compound & symmetry & theory & result \\
\hline
NdPdSb2 & P4/nmm & r²SCAN & V$_{zz}$(Pd) 3.02 ×10²¹ V/m²; asymmetry parameter of the electric field gradient at Pd 0.00; absolute value of the nuclear quadrupole coupling constant of palladium 48.2 MHz; maximum palladium nuclear quadrupole resonance (NQR) frequency 14.5 MHz \\
K$_{3}$OsBr$_{2}$F$_{6}$ & C2/m & r²SCAN & V$_{zz}$(Br) 5.83 ×10²¹ V/m²; asymmetry parameter of the electric field gradient at Br 0.33; absolute value of the nuclear quadrupole coupling constant of bromine 43.6 MHz; maximum bromine nuclear quadrupole resonance (NQR) frequency 22.2 MHz \\
V2Ni6Ru & C2/m & r²SCAN & V$_{zz}$(V) 0.29 ×10²¹ V/m²; asymmetry parameter of the electric field gradient at V 0.69; absolute value of the nuclear quadrupole coupling constant of vanadium 0.366 MHz; maximum vanadium nuclear quadrupole resonance (NQR) frequency 0.075 MHz; V$_{zz}$(Ru) -10.4 ×10²¹ V/m²; asymmetry parameter of the electric field gradient at Ru 0.05 \\
NaGa(NH$_{2}$)$_{4}$ (sodium tetraamidogallate) & P2$_{1}$/c & r²SCAN+rVV10 & V$_{zz}$(Na) -1.19 ×10²¹ V/m²; asymmetry parameter of the electric field gradient at Na 1; absolute value of the nuclear quadrupole coupling constant of sodium 2.98 MHz; maximum sodium nuclear quadrupole resonance (NQR) frequency 1.72 MHz; V$_{zz}$(Ga) 2.11 ×10²¹ V/m²; asymmetry parameter of the electric field gradient at Ga 0.45 \\
CaGa$_{2}$P$_{2}$ & R$\bar{3}$m & r²SCAN & V$_{zz}$(Ca) 0.34 ×10²¹ V/m²; asymmetry parameter of the electric field gradient at Ca 0.00; absolute value of the nuclear quadrupole coupling constant of calcium 0.335 MHz; maximum calcium nuclear quadrupole resonance (NQR) frequency 0.072 MHz; V$_{zz}$(Ga) -6.42 ×10²¹ V/m²; asymmetry parameter of the electric field gradient at Ga 0.00 \\
Eu(SO4)Cl & P21/c & r²SCAN & V$_{zz}$(S) 1.72 ×10²¹ V/m²; asymmetry parameter of the electric field gradient at S 0.53; absolute value of the nuclear quadrupole coupling constant of sulfur 2.88 MHz; maximum sulfur nuclear quadrupole resonance (NQR) frequency 1.51 MHz; V$_{zz}$(Cl) -4.82 ×10²¹ V/m²; asymmetry parameter of the electric field gradient at Cl 0.56 \\
Pd$_{14}$CuIn & Amm2 & r²SCAN & V$_{zz}$(Cu) 3.00 ×10²¹ V/m²; asymmetry parameter of the electric field gradient at Cu 0.12; absolute value of the nuclear quadrupole coupling constant of copper 16.0 MHz; maximum copper nuclear quadrupole resonance (NQR) frequency 8.01 MHz; V$_{zz}$(In) 3.60 ×10²¹ V/m²; asymmetry parameter of the electric field gradient at In 0.58 \\
Ba$_{3}$CoC$_{4}$ & C2/m & r²SCAN & V$_{zz}$(Co) -18.2 ×10²¹ V/m²; asymmetry parameter of the electric field gradient at Co 0.23; absolute value of the nuclear quadrupole coupling constant of cobalt 184 MHz; maximum cobalt nuclear quadrupole resonance (NQR) frequency 39.3 MHz \\
KHg$_{2}$F$_{7}$ & Cmmm & r²SCAN & V$_{zz}$(K) -1.19 ×10²¹ V/m²; asymmetry parameter of the electric field gradient at K 0.70; absolute value of the nuclear quadrupole coupling constant of potassium 1.74 MHz; maximum potassium nuclear quadrupole resonance (NQR) frequency 0.938 MHz \\
AgZn(SO$_{4}$)$_{2}$ & C2/m & r²SCAN & V$_{zz}$(Ag) 12.7 ×10²¹ V/m²; asymmetry parameter of the electric field gradient at Ag 0.40; V$_{zz}$(Zn) -2.66 ×10²¹ V/m²; asymmetry parameter of the electric field gradient at Zn 0.13; absolute value of the nuclear quadrupole coupling constant of zinc 7.85 MHz; maximum zinc nuclear quadrupole resonance (NQR) frequency 2.35 MHz \\
Y4Mg3Co & P4/mmm & r²SCAN & V$_{zz}$(Co) -0.67 ×10²¹ V/m²; asymmetry parameter of the electric field gradient at Co 0.00; absolute value of the nuclear quadrupole coupling constant of cobalt 6.82 MHz; maximum cobalt nuclear quadrupole resonance (NQR) frequency 1.46 MHz \\
RbIn2PuI6 & R3 & r²SCAN+U & V$_{zz}$(Rb) 1.15 ×10²¹ V/m²; asymmetry parameter of the electric field gradient at Rb 0.25; absolute value of the nuclear quadrupole coupling constant of rubidium 3.70 MHz; maximum rubidium nuclear quadrupole resonance (NQR) frequency 1.87 MHz \\
MgIrPt2 & Cmmm & r²SCAN & V$_{zz}$(Mg) 1.13 ×10²¹ V/m²; asymmetry parameter of the electric field gradient at Mg 0.19; absolute value of the nuclear quadrupole coupling constant of magnesium 5.42 MHz; maximum magnesium nuclear quadrupole resonance (NQR) frequency 1.61 MHz \\
Pb5Cu2Cl12 & C2/m & r²SCAN+rVV10 & V$_{zz}$(Cu) 3.48 ×10²¹ V/m²; asymmetry parameter of the electric field gradient at Cu 0.48; absolute value of the nuclear quadrupole coupling constant of copper 18.5 MHz; maximum copper nuclear quadrupole resonance (NQR) frequency 9.60 MHz \\
SrScGa & P4/nmm & r²SCAN & V$_{zz}$(Sr) -4.55 ×10²¹ V/m²; asymmetry parameter of the electric field gradient at Sr 0.00; absolute value of the nuclear quadrupole coupling constant of strontium 33.6 MHz; maximum strontium nuclear quadrupole resonance (NQR) frequency 5.60 MHz; V$_{zz}$(Sc) 2.28 ×10²¹ V/m²; asymmetry parameter of the electric field gradient at Sc 0.00 \\
YScNi & C2/m & r²SCAN & V$_{zz}$(Y) -2.53 ×10²¹ V/m²; asymmetry parameter of the electric field gradient at Y 0.75; V$_{zz}$(Sc) 0.89 ×10²¹ V/m²; asymmetry parameter of the electric field gradient at Sc 0.01; absolute value of the nuclear quadrupole coupling constant of scandium 4.74 MHz; maximum scandium nuclear quadrupole resonance (NQR) frequency 1.02 MHz \\
TiVCo & Cmcm & r²SCAN & V$_{zz}$(Ti) -0.94 ×10²¹ V/m²; asymmetry parameter of the electric field gradient at Ti 0.15; absolute value of the nuclear quadrupole coupling constant of titanium 5.60 MHz; maximum titanium nuclear quadrupole resonance (NQR) frequency 1.20 MHz; V$_{zz}$(V) -1.69 ×10²¹ V/m²; asymmetry parameter of the electric field gradient at V 0.66 \\
Sr$_{3}$Ag$_{2}$Ga$_{9}$ & Immm & r²SCAN & V$_{zz}$(Ag) -1.47 ×10²¹ V/m²; asymmetry parameter of the electric field gradient at Ag 0.47 \\
YIrAl$_{4}$Ge$_{2}$ & R$\bar{3}$m & r²SCAN & V$_{zz}$(Y) 1.30 ×10²¹ V/m²; asymmetry parameter of the electric field gradient at Y 0.00; V$_{zz}$(Ge) -1.45 ×10²¹ V/m²; asymmetry parameter of the electric field gradient at Ge 0.00; absolute value of the nuclear quadrupole coupling constant of germanium 6.86 MHz; maximum germanium nuclear quadrupole resonance (NQR) frequency 1.14 MHz \\
TaSeBr & C2/m & r²SCAN+rVV10 & V$_{zz}$(Br) 11.0 ×10²¹ V/m²; asymmetry parameter of the electric field gradient at Br 0.54; absolute value of the nuclear quadrupole coupling constant of bromine 81.8 MHz; maximum bromine nuclear quadrupole resonance (NQR) frequency 42.9 MHz \\
Cs$_{2}$PaI$_{5}$Cl & I4mm & r²SCAN+rVV10 & V$_{zz}$(Cs) 1.36 ×10²¹ V/m²; asymmetry parameter of the electric field gradient at Cs 0.12; absolute value of the nuclear quadrupole coupling constant of cesium 0.113 MHz; maximum cesium nuclear quadrupole resonance (NQR) frequency 0.024 MHz; V$_{zz}$(Cl) 0.91 ×10²¹ V/m²; asymmetry parameter of the electric field gradient at Cl 0.00 \\
La$_{2}$Y$_{2}$Co & C2/m & r²SCAN & V$_{zz}$(Co) 2.06 ×10²¹ V/m²; asymmetry parameter of the electric field gradient at Co 0.98; absolute value of the nuclear quadrupole coupling constant of cobalt 20.9 MHz; maximum cobalt nuclear quadrupole resonance (NQR) frequency 4.01 MHz \\
CaLa$_{5}$Pt$_{6}$ & Immm & r²SCAN & V$_{zz}$(Ca) 0.55 ×10²¹ V/m²; asymmetry parameter of the electric field gradient at Ca 0.80; absolute value of the nuclear quadrupole coupling constant of calcium 0.545 MHz; maximum calcium nuclear quadrupole resonance (NQR) frequency 0.109 MHz \\
C5H11MnNO6 & Cc & r²SCAN+U+rVV10 & V$_{zz}$(N) 2.76 ×10²¹ V/m²; asymmetry parameter of the electric field gradient at N 0.99; absolute value of the nuclear quadrupole coupling constant of nitrogen 1.36 MHz; maximum nitrogen nuclear quadrupole resonance (NQR) frequency 1.36 MHz; V$_{zz}$(Mn) 0.64 ×10²¹ V/m²; asymmetry parameter of the electric field gradient at Mn 0.99 \\
K$_{2}$CuIn$_{3}$Se$_{6}$ & C2/c & r²SCAN+rVV10 & V$_{zz}$(Cu) 0.68 ×10²¹ V/m²; asymmetry parameter of the electric field gradient at Cu 0.75; absolute value of the nuclear quadrupole coupling constant of copper 3.60 MHz; maximum copper nuclear quadrupole resonance (NQR) frequency 1.96 MHz \\
LaNiCuZn & R3m & r²SCAN & V$_{zz}$(Zn) 8.90 ×10²¹ V/m²; asymmetry parameter of the electric field gradient at Zn 0.00; absolute value of the nuclear quadrupole coupling constant of zinc 26.3 MHz; maximum zinc nuclear quadrupole resonance (NQR) frequency 7.88 MHz \\
Ba2Pt6SiAs & R-3m & r²SCAN & V$_{zz}$(Ba) -6.98 ×10²¹ V/m²; asymmetry parameter of the electric field gradient at Ba 0.00; absolute value of the nuclear quadrupole coupling constant of barium 39.8 MHz; maximum barium nuclear quadrupole resonance (NQR) frequency 19.9 MHz; V$_{zz}$(Si) -4.09 ×10²¹ V/m²; asymmetry parameter of the electric field gradient at Si 0.00 \\
BaCa$_{2}$LaCu & P4/mmm & r²SCAN & V$_{zz}$(Cu) 9.85 ×10²¹ V/m²; asymmetry parameter of the electric field gradient at Cu 0.00; absolute value of the nuclear quadrupole coupling constant of copper 52.4 MHz; maximum copper nuclear quadrupole resonance (NQR) frequency 26.2 MHz \\
ScHf$_{4}$Al & C2/m & r²SCAN & V$_{zz}$(Sc) -2.26 ×10²¹ V/m²; asymmetry parameter of the electric field gradient at Sc 0.72; absolute value of the nuclear quadrupole coupling constant of scandium 12.0 MHz; maximum scandium nuclear quadrupole resonance (NQR) frequency 2.43 MHz; V$_{zz}$(Al) 0.49 ×10²¹ V/m²; asymmetry parameter of the electric field gradient at Al 0.15 \\
MgCuIn & Pnma & r²SCAN & V$_{zz}$(Mg) 1.54 ×10²¹ V/m²; asymmetry parameter of the electric field gradient at Mg 0.87; absolute value of the nuclear quadrupole coupling constant of magnesium 7.43 MHz; maximum magnesium nuclear quadrupole resonance (NQR) frequency 2.01 MHz; V$_{zz}$(Cu) 0.90 ×10²¹ V/m²; asymmetry parameter of the electric field gradient at Cu 0.54 \\
AgTeF$_{5}$ & C2/c & r²SCAN & V$_{zz}$(Ag) 6.30 ×10²¹ V/m²; asymmetry parameter of the electric field gradient at Ag 0.91; V$_{zz}$(Te) 17.4 ×10²¹ V/m²; asymmetry parameter of the electric field gradient at Te 0.05 \\
Ta$_{3}$W & Pm$\bar{3}$n & r²SCAN & V$_{zz}$(Ta) 23.6 ×10²¹ V/m²; asymmetry parameter of the electric field gradient at Ta 0.00; absolute value of the nuclear quadrupole coupling constant of tantalum 1807 MHz; maximum tantalum nuclear quadrupole resonance (NQR) frequency 387 MHz; V$_{zz}$(W) 0.00 ×10²¹ V/m² \\